formula, space group, system, theory, remark, result
"hydroxylated monoclinic ZrO2(001), with 7.5 bridging OH per nm²", -, "reaction O-AlMeCl* + H2O → O-AlCl(OH)* + CH4 (co-reactant's ligand exchange; following O-H* + AlMe2Cl → O-AlMeCl* + CH4; the grafted Al is bonded to two O and one OH of the surface), 1.07 nm² cell", r2SCAN+rVV10, -, computed electronic gap of the thin slab model with its surface states prior to the reaction step 3.62 eV; computed electronic gap of the thin slab model with its surface states in the TS structure 3.50 eV; computed post-reaction bandgap of the thin slab with surface states included and any volatile product desorbed 4.11 eV
"(2×1)-reconstructed Si(100) surface with one Si–OH and one Si–H per dimer, all Si–OH on the same side of the row", -, "reacted SiH2 (turned into H3OSi (with OH from the slab, on Si)), surface coverage 0.85 nm⁻²", r2SCAN on r2SCAN+rVV10 geometries, "the surface is metastable, as it has a lower form; other products may be lower", "vacuum level (VL) shift due to the adsorbate, referenced to the adsorbate-free surface 0.36 eV"
θ-Al2O3, #12, "tantalum interstitial, in the lowest-lying minimum on its diffusion path", DFT-r2SCAN, a rival form or path lies close; the supercell may bias an open shell's anisotropy; not checked against measurements, "P_min (q = +2, EF at VBM), lowest principal value of the elastic dipole tensor Pij (P > 0 for expansion) 22.6 eV; intermediate principal value of the elastic dipole tensor (positive = expansive) for charge state +2, Fermi level at the VBM 28.1 eV; largest principal value of the elastic dipole tensor in charge state +2 with the Fermi level at the VBM (positive for lattice expansion) 36.2 eV"
cubic AlSb, -, "bismuth atom occupying an antimony lattice site, Δμi = 0 for all elements, relative to the elemental phases", rev-vdW-DF2 with HSE06 band edges, not checked against measurements, ΔHf (EF = E_VBM + Eg/2) 0.51 eV; stable charge state q at midgap EF 0.00 e